First-principles data

Formula & Symmetry & Method & Result \\
\hline
congolite (iron chlorine boracite) & - & r²SCAN+U & electron mass (in the ab plane) 14 m_e \\
TlVO$_{2}$(SO$_{4}$)·3H$_{2}$O & P2$_{1}$, #4 & r²SCAN & formation energy -1.43 eV per atom \\
Y$_{2}$H$_{2}$Br$_{3}$Cl & P3m1, #156 & r²SCAN+rVV10 shifted to the HSE06 gap & refractive index at 589 nm (across c) 2.14; refractive index at 589 nm (along c) 2.04 \\
SrCu$_{4}$Al$_{2}$ & I4/mcm, #140 & r²SCAN & interband ε2 (3 eV) 12; interband ε2 (5 eV) 4.8 \\
Mn$_{2}$FeF$_{8}$ & I$\bar{4}$2m, #121 & r²SCAN+U & interband ε2 (3 eV) 1.7; interband ε2 (5 eV) 0.97 \\
Sc2NiPtAs2 & Pm & r²SCAN & electrons per atom (filled shells, Sc 3d) 1.9; band centre from the valence band top (filled shells, Sc 3d) -2.84 eV; electrons per atom (filled shells, Ni 3d) 8.9; band centre from the valence band top (filled shells, Ni 3d) -2.40 eV; electrons per atom (filled shells, Pt 5d) 8.9; band centre from the valence band top (filled shells, Pt 5d) -4.23 eV \\
La2OSeF2 & R-3m & r²SCAN & field gradient Vzz (O) -1.67 ×10²¹ V/m²; field gradient's asymmetry (O) 0.00; quadrupole coupling size (O) 1.03 MHz; highest NQR line (O) 0.310 MHz; field gradient Vzz (Se) 1.69 ×10²¹ V/m²; field gradient's asymmetry (Se) 0.00 \\
KBiMnBr6 & P-31c & r²SCAN+U+rVV10 shifted to the HSE06 gap & refractive index at 589 nm (across c) 2.08; refractive index at 589 nm (along c) 2.01 \\
YCu2As2O4Te2 & C2/m & r²SCAN & quadrupole coupling size (O) 5.02 MHz; highest NQR line (O) 1.44 MHz; field gradient Vzz (Te) 7.74 ×10²¹ V/m²; field gradient's asymmetry (Te) 0.88 \\
Bi$_{2}$InSe$_{4}$Cl & C2/m, #12 & r²SCAN+rVV10 & elastic constant (C11) 67.0 GPa; elastic constant (C12) 32.9 GPa; elastic constant (C13) 25.0 GPa; elastic constant (C22) 95.1 GPa; elastic constant (C23) 29.7 GPa; elastic constant (C33) 73.9 GPa \\
Pt2Bi2Te & P21/m & r²SCAN+rVV10 & interband ε2 (0.5 eV) 87; interband ε2 (0.75 eV) 62; interband ε2 (1 eV) 43; interband ε2 (1.25 eV) 29; interband ε2 (1.5 eV) 27; interband ε2 (2 eV) 23 \\
Ag8TiS6 & Pna21 & r²SCAN & bulk modulus 51 GPa \\
C$_{14}$H$_{17}$NO$_{3}$S & P2$_{1}$, #4 & r²SCAN with spin–orbit coupling & valence spin splitting 0.00 meV; conduction spin splitting 0.00 meV \\
BiZnO$_{2}$I & P2$_{1}$/m, #11 & r²SCAN+rVV10 & formation energy -1.25 eV per atom \\
YbCu$_{3}$Fe$_{4}$O$_{12}$ & Im$\bar{3}$, #204 & HSE06 & calculated least direct gap 2.04 eV \\
C$_{18}$H$_{16}$FeNO$_{3}$Re & P$\bar{1}$, #2 & r²SCAN+rVV10 & volume 10.0 Å³ per atom \\